compound	symmetry	system	theory	remark	result
the aqueous cleavage of the Ge-O bond of Ge(OH)3-OH by HCl	-	3 further explicit waters, etchant at 1 mol/L, its parts already together, associative path	LC-ωPBE-D3(BJ)/SMD//B3LYP-D4	this method missed its lab check	Gibbs energy of activation at 25 °C taken as the largest increase from the reactants or any preceding minimum 31.2 kJ mol⁻¹; log10 k (Eyring, per bond, k in s⁻¹, 25 °C, 1 M preassociated etchant) 7.3
cubic Li₂CuSn	F4̄3m	r2SCAN-relaxed structure	r2SCAN with spin–orbit coupling	-	Sharvin conductance per unit area through the (001) plane 0.657 ×10¹⁵ S/m²; Sharvin conductance per unit area through the (110) plane 0.659 ×10¹⁵ S/m²; Sharvin conductance per unit area through the (111) plane 0.678 ×10¹⁵ S/m²
gaseous MoCl2(NMe2)⁺	-	triplet, cation of: dichloro(dimethylamido)molybdenum	ωB97X-D3(BJ)	-	central atom–ligand distance d(Mo–Cl) 2.196 Å; molybdenum–nitrogen distance 1.829 Å; ∠Cl–Mo–Cl 114 deg; Cl–Mo–N interatomic angle 123 deg
HOCO⁻ formation from CF₃COOH by gas-phase DEA with loss of neutral CF₃	-	parent molecule: trifluoroacetic acid	PBE0-D3(BJ)//ωB97X-D3(BJ)	not checked against measurements	thermodynamic threshold (T = 0 K) 2.43 eV